When rhombohedral Sc₂AsO in #166 is calculated with DFT-r2SCAN, the bulk elastic modulus is 122 GPa.
When tetragonal Al₂CuRh₄Sc in #123 is calculated with DFT-r2SCAN, the bulk elastic modulus is 195 GPa.
We ran DFT-r2SCAN on stannite ZnCu₂GeSe₄ in #121 and found that its bulk elastic modulus is 68 GPa.
When Ba2GeTe2S2 in P21/m is calculated with r2SCAN+rVV10, the bulk elastic modulus is 32 GPa.
When monoclinic NiLa₂PN in #11 is calculated with DFT-r2SCAN, the bulk elastic modulus is 99 GPa.
When tetragonal SnBe₂GeAs₄ in #82 is calculated with DFT-r2SCAN, the bulk elastic modulus is 72 GPa.
We ran DFT-r2SCAN on orthorhombic GaFeGe in #70 and found that its bulk elastic modulus is 106 GPa.
We ran DFT-r2SCAN on orthorhombic AlPtCa in #62 and found that its bulk elastic modulus is 90 GPa.
We ran r2SCAN+rVV10 on triclinic C₁₆H₂₀Br₄CdN₆O₈ in #2 and found that its bulk elastic modulus is 22 GPa.
We ran r2SCAN+rVV10 on tetragonal MgK₂GeSe₄ in #121 and found that its bulk elastic modulus is 28 GPa.
When CaLaCuGa in F-43m is calculated with DFT-r2SCAN, the bulk elastic modulus is 51 GPa.
We ran DFT-r2SCAN on Co2Pd in I4/mmm and found that its bulk elastic modulus is 189 GPa.